When ZrCl4 on unpassivated, bare Nb(110) (adsorbed without dissociation, 0.81/nm²) is calculated with rev-vdW-DF2 (remark: the same calculation in r2SCAN+rVV10 missed its lab check; partly dissociated, with a bond stretched by over 18%), the adsorption energy E_ads (negative = exothermic) is -3.53 eV.
When the short-circuited Mo(110)/Pca2_1-Hf0.5Zr0.5O2(001)/Mo(110) heterostructure (8 cation planes thick, ordered alloy, bcc Mo strained to fit the film, abrupt single-domain model, polarization counted from cubic fluorite, with Nb in place of the metal of the electrode's first plane at its top interface, at the top electrode) is calculated with LDA on r2SCAN+rVV10 geometries (remark: the same calculation in r2SCAN+rVV10 missed its lab check; includes any change in the interface's bonding), the electron barrier change ΔΦn upon polarization switching (away from the electrode minus toward it) is -0.15 eV.
When the C_i–Mg_C center in diamond (C) (charge -1, C1 but nearly Cs symmetry, local vibrational mode: the 2nd highest of 2 found about its light atoms, mostly of atoms other than the defect's C) is calculated with RPBE at r2SCAN's lattice, the harm. freq. is 1592 cm^-1.
When the gas-phase dissociative ionization e⁻ + SbMe2(tBu) → SbMe(tBu)⁺ + CH3 + 2 e⁻ is calculated with PBE0-D3(BJ)//ωB97X-D3(BJ) (remark: not checked against measurements), the thermochemical threshold Eth(0 K) is 9.61 eV.